Computed values

compound & symmetry & case & method & remark & result \\
\hline
InAs:S (F-43m, [S] = 1.1×10²¹ cm⁻³, 6.25% of the As sublattice) & - & ordered doping with neutral centers, lattice parameters constrained to undoped r2SCAN+rVV10 values, excluding spin-orbit coupling & r²SCAN & not checked against measurements & impurity potential seen by electrons 1.19 eV from EC at a crystal momentum transfer of 1.03 Å⁻¹ (rms matrix element × V_cell) 50 eV Å³ \\
rhombohedral indium gallium zinc oxide & R3m, #160 & zirconium-on-gallium substitution, ordered cell, q = +1, no phonon-electron scattering, n_def = 1e20 cm⁻³, isotropic average & HSE06 (partly with r2SCAN force constants) + T-matrix and Boltzmann transport & the same calculation in r2SCAN missed its lab check on dopants that give free carriers; the defect's scattering is probably a little low; the real, disordered material conducts heat much less well & lattice thermal conductivity at 300 K with defect scattering from force-constant changes only 24.4 W/m·K \\
reaction of adsorbed H2 with adsorbed O to form adsorbed OH and adsorbed H on molybdenum (111) & - & - & harmonic transition-state theory on rev-vdW-DF2 & this method missed its lab check on barriers & log10 of the forward rate constant in s⁻¹ at 200 °C, per site at unit coverages 7.8; log10 of the forward rate constant in s⁻¹ at 300 °C, per site at unit coverages 8.7; log10 of the forward rate constant in s⁻¹ at 400 °C, per site at unit coverages 9.2; log10 of the reverse rate constant in s⁻¹ at 300 °C, per site at unit coverages 6.9 \\
O-precovered Ru(0001) (0.25 ML, hcp sites, 2×2) & - & C atom (bonded to 3 C and Ru; one of 2 alike) of intact adsorbed tricarbonyl(2,3-dimethylbutadiene)ruthenium, adsorbed at a surface density of 0.99 × 10¹⁴ per cm² & RPBE ΔSCF on r2SCAN+rVV10 geometries & not checked against measurements; at best metastable, as a reacted form is lower & core-level C 1s binding-energy shift (relative to C bonded to 3 C and Ru in gaseous Ru(dmbd)(CO)3, after adding the adsorbate-free surface's work function) -1.03 eV \\
gas-phase reaction In(OiPr)3 → In(OH)(OiPr)2 + propene & - & - & transition-state theory on r2SCAN-D4//PBE0-D3(BJ) & not checked against measurements & log10 k_uni (s⁻¹) in the high-pressure limit at 200 °C -11.0; log10 k_uni (s⁻¹) in the high-pressure limit at 300 °C -6.5; log10 k_uni (s⁻¹) in the high-pressure limit at 400 °C -3.3 \\
AlBr* + H* → Al* + HBr* on the Al-terminated Al3Ta(110) surface & - & - & optB88-vdW//rev-vdW-DF2 & this method puts whole depositions too far uphill; the surface itself rearranges & reaction energy with each species adsorbed separately 1.14 eV \\
TiSi & Pnma & C trapped at a vacancy of Si & PBEsol on rescaled r2SCAN geometries & not checked against measurements & log₁₀(N_vac/N_host) for a trapped C fraction of 0.5 at T = 100 °C -34.4; log₁₀(N_vac/N_host) for a trapped C fraction of 0.5 at T = 400 °C -19.5; log₁₀(N_vac/N_host) for a trapped C fraction of 0.5 at T = 800 °C -12.6 \\
substitutional tin (Sn_Ga) with additional hydrogen near the a-HfO2/a-InGa3Zn2O8 heterointerface & - & 1.4 Å into the a-InGa3Zn2O8 from interface 1 & HSE & one site in one model; includes a wider rearrangement of the stack; the passivant doesn't stay bonded at the defect; not checked against measurements & energy gain on capture of a free H atom (positive if bound) without change of the charge state +1 1.59 eV; detachment energy of hydrogen as a free atom when the Fermi level lies at the valence band edge of amorphous InGa3Zn2O8 6.22 eV; H binding energy with EF at midgap of a-InGa3Zn2O8 (free-atom reference, positive = bound) 4.79 eV; energy released on binding a free H atom, with the Fermi level at the conduction-band minimum of amorphous InGa3Zn2O8 3.36 eV \\
gaseous Zr(SiCl3)Cl3⁻ & - & doublet, anion of: trichloro(trichlorosilyl)zirconium & ωB97X-D3(BJ) & - & lowest net Hirshfeld spin on a single-atom chlorine ligand of the zirconium center 0.03; max Hirshfeld ρ_spin (one lone Cl on the central Zr) 0.06 \\
wurtzite GaN with Zn on 16.7% of the cation sites and Zr on 16.7% of the cation sites & - & (0001) film at -2% biaxial strain, one quasi-random Ga32Zn8Zr8N48 cell & r2SCAN+rVV10 & - & effective coordination number around Ga 4.0; mean bond length of gallium atoms 1.937 angstrom; effective coordination number around Zn 3.9; mean bond length of zinc atoms 2.015 angstrom; effective coordination number around Zr 3.9; mean bond length of zirconium atoms 2.050 angstrom \\
amorphous In-Ga oxide (In:Ga = 1:1) & - & O atom (bonded to 2 In and 1 Ga; 3.38 Å from the defect) at interstitial H (charge -1; as a hydroxyl; nearest metals In at 2.4 Å, Ga at 2.5 Å, In at 2.5 Å, In at 2.7 Å and Ga at 3.0 Å) & r²SCAN & not checked against measurements; a learned potential made the glass; metals trap two of the electrons, and in HSE06 such forms are almost never as stable as charge +1; includes a lasting rearrangement of the glass; without the cell's charged background, about 0.2 eV higher per unit of positive charge; with the core hole its sign may differ & ΔEB(O 1s, initial state) with respect to the pristine-film O average -0.14 eV; initial-state O 1s core-level shift (CLS) from the same atom's binding energy in the pristine structure -0.40 eV \\
gas-phase dissociative ionization e⁻ + CoCp(CO)(PH3) → CoCp(CO) + PH3⁺ + 2 e⁻ & - & - & ωB97M-V//ωB97X-D3(BJ) & not checked against measurements; the double hybrid and the other functionals disagree & thermodynamic threshold (T = 0 K) 10.55 eV \\
hydroxylated (101) surface of α-cristobalite SiO2, 4.9 OH nm⁻², all single silanols & - & reaction O-Hf(MeCp)2(OMe)* + O3 → O-Hf(MeCp)(OMe)(MeCpO3)* (oxidant's insertion; following O-H* + Hf(MeCp)2Me(OMe) → O-Hf(MeCp)2(OMe)* + CH4; the grafted Hf is bonded to one O of the surface), surface supercell of 1.63 nm² & r2SCAN+rVV10 & - & C–O bond distance in the final state (FS) for the shorter of the two new bonds 1.45 angstrom; longer of the two new C-O bond distances in the product 1.46 angstrom \\
tetragonal Mg2Ir5ZnB2 & P4/mbm, #127 & r²SCAN geometry & PBEsol + Boltzmann transport with a constant mean free path & not checked against measurements & orbital MR (B ⊥ I, Bλ = 100 T nm, three-axis average) 5.3 %; orbital MR (B ⊥ I, Bλ = 1000 T nm, three-axis average) 120 %; longitudinal Lorentz-force magnetoresistance Δρ/ρ0 (three-axis mean, B × mean free path = 100 T nm) 4.3 %; longitudinal Lorentz-force magnetoresistance Δρ/ρ0 (three-axis mean, B × mean free path = 1000 T nm) 73 % \\
V atom inserted into amorphous Ta4N5 & - & relaxed from the largest voids, site-averaged & r²SCAN & not checked against measurements; a learned potential made the glass; the glass settled further at some sites & incorporation energy with respect to bulk V -0.37 eV \\
4H-SiC & P63mc & interstitial C next to interstitial O, 4H polytype, charge 0, C1 symmetry & RPBE at r2SCAN's lattice & - & interatomic distance d_C–C from the defect C, averaged over 2 adjacent C atoms 1.524 angstrom; length of the defect's O-C bond 1.478 angstrom \\
CH3CH(C)OH adsorbed on the Co(0001) surface & - & - & rev-vdW-DF2 & this method missed its lab check & formation energy relative to CH4(g), H2O(g) and H2(g) 2.62 eV \\
trigonal Pb2Bi2Te5 & P-3m1, #164 & r²SCAN geometry & LAK + Boltzmann transport with a constant mean free path & not checked against measurements; without dispersion, so weakly bound layers or chains may lie too far apart; its Fermi surface is small, so slight doping could change this greatly; it has a gap, or nearly one, in some functional, so may be no metal & orbital MR (B ⊥ I, Bλ = 100 T nm, three-axis average) 20 %; orbital MR (B ⊥ I, Bλ = 1000 T nm, three-axis average) 430 %; longitudinal Lorentz-force magnetoresistance Δρ/ρ0 (three-axis mean, B × mean free path = 100 T nm) 12 %; longitudinal Lorentz-force magnetoresistance Δρ/ρ0 (three-axis mean, B × mean free path = 1000 T nm) 94 % \\
short-circuited W(110)/Hf0.5Zr0.5O2(001)/W(110) capacitor with a polar Pca2_1 film & - & 8 cation planes thick, ordered alloy, bcc W strained to fit the film, abrupt single-domain model, polarization counted from cubic fluorite, with 1/6 O removed for each outermost cation at its top interface & RPBE on r2SCAN+rVV10 geometries & not checked against measurements; such voltages were far off in lab checks, mostly with the wrong sign & internal bias voltage at zero displacement field (top minus bottom electron barrier height) -0.08 V \\
clean copper (111) surface & - & bis(cyclopentadienyl)ruthenium adsorbed on a full inhibitor layer of pyridine (bound by pyridine → C5H4N* + ½ H2; 4.7 per nm²), less one molecule per cell,, supercell area of 1.48 nm² & r2SCAN+rVV10 & not checked against measurements & energy change on adsorption of the intact molecule (negative if bound) -0.71 eV \\
vacancy-compensated Ca-substituted B1-GaN (dopant cation fraction 12.5%, 4.17% of N sites empty) & - & 0 GPa, Ga42Ca6N46 quasirandom supercell, single configuration & r2SCAN+rVV10 & this method missed its lab check & energy referenced to the wurtzite polymorph 541.8 meV per formula unit \\
Nb substituting for Mo in an isolated 2H-MoS2 monolayer biaxially stretched by 4% & - & - & HSE & such sites, shapes and spins missed their lab check & total magnetic moment (spin only) in charge state -1 0.0 Bohr magnetons; dNN(Nb–S), q = -1 2.47 angstrom; Bader (QTAIM) charge of the Nb atom, q = -1 1.76 e \\
Al/Co-terminated CoAl(110) with adsorbed Co(PF3)4 & - & - & rev-vdW-DF2 & - & nearest-neighbour distance from adsorbate Co to surface Co 2.58 angstrom; shortest Co–Al bond length between adsorbate and surface 2.67 angstrom; shortest F–Co bond length between adsorbate and surface 2.03 angstrom; shortest P–Co bond length between adsorbate and surface 2.12 angstrom; d_max(Co-P) within the adsorbate 2.32 angstrom; d_max(F-P) within the adsorbate 1.79 angstrom \\
amorphous indium gallium oxide with an atomic In:Ga ratio of 1:5 & - & O vacancy holding one H (charge 0; as H on metal; the missing O was bonded to 3 Ga; nearest metals Ga at 1.8 Å, Ga at 1.8 Å, Ga at 2.4 Å, Ga at 3.4 Å and Ga at 3.5 Å) & HSE06 on r2SCAN geometries & not checked against measurements; a learned potential made the glass; this form is never the stable one in HSE06 & root-mean-square width of the entire electron spin resonance spectrum arising from indium, gallium and hydrogen hyperfine interactions 192.9 mT; square root of the second central moment of the full EPR spectrum due to In, Ga and H hyperfine interactions without the nucleus contributing most 43.5 mT; participation ratio (PR) of the spin density as a fraction of a roughly 180-atom cell 0.042 \\
gas-phase reaction MoOI3 → MoOI2 + I & - & - & rev-vdW-DF2//PBE0-D3(BJ) & not checked against measurements & enthalpy change for the reaction at 298 K 240.1 kJ/mol \\
amorphous InGaZnO_x (In/Ga/Zn molar ratio 2/1/1) & - & O atom (bonded to 2 In and 1 Ga at 1.88 to 2.12 Å), pristine, quenched model 6 & r²SCAN & such values missed their lab check; a learned potential made the glass & ¹⁷O quadrupole coupling C_Q (eQV_zz/h) 5.37 MHz; electric field gradient asymmetry parameter 0.17 \\
pristine GaAs(110) & - & Si atom (bonded to N and 3 C) of intact adsorbed SiMe3(NMe2), adsorbed at a surface density of 0.74 × 10¹⁴ per cm² & r2SCAN ΔSCF on r2SCAN+rVV10 geometries & its lab check passed, but had no case like this & EB(Si 2p3/2) (adsorbate-free surface E_vac = 0, calibrated to one experimental line) 106.26 eV \\
interstitial H in amorphous In-Ga-Zn oxide (In:Ga:Zn = 1:1:4) & - & 156-atom sample no. 6 & DD-PBE0 & a learned potential made the glass; the activation energy is too high, to judge by measurements & long-range migration barrier from the lowest-energy site, charge state +1 1.27 eV \\
gas-phase reaction SbCl2(OEt) → SbCl2 + OEt & - & - & r2SCAN-D4//PBE0-D3(BJ) & not checked against measurements & bond strength as the dissociation enthalpy at T = 298 K 286.2 kJ/mol \\
solid C13H36Si4 (SMILES C[Si](C)(C)C([Si](C)(C)C)([Si](C)(C)C)[Si](C)(C)C) & - & molecular solid, SG P213, 4 f.u./primitive cell & rev-vdW-DF2 & this method missed its lab check on differences between like compounds & zero-point energy difference (gas − solid) -3.6 kJ/mol \\
SiBr2Cl2 surface species on an MoSi2(112) slab (tetragonal, Si-terminated) & - & - & rev-vdW-DF2 & this method missed its lab check on binding energies & free energy of adsorption with harmonic vibrational contributions at 200 °C and 10 Pa 0.81 eV; free energy of adsorption with harmonic vibrational contributions at 300 °C and 10 Pa 1.07 eV; free energy of adsorption with harmonic vibrational contributions at 400 °C and 10 Pa 1.32 eV \\
first transition state in the aqueous cleavage of the Si-O bond of SiH2(SiH3)-OH (a cluster model of silicon) by HF & - & 3 further explicit waters, etchant at 1 mol/L, associative path; at this point: Si-F forms and 2 H transfers & ωB97M-V/SMD//B3LYP-D4 & - & Si-O Wiberg bond order (bond to the leaving group) 0.55; IAO partial charge of the central Si 0.89 e; charge of the departing O atom in the intrinsic atomic orbital basis -0.92 e; Wiberg bond order of the Si–F bond being formed 0.29 \\